Simulation summary

## TiNbC2 (P4/mmm)
r²SCAN results
calculated bandgap energy: 0.00 eV

## rock salt LaP, at 6 GPa
DFT-LDA results
density of states within about 0.2 eV of the Fermi energy: 0.151 states/eV per atom
average vF: 4.283 10⁵ m/s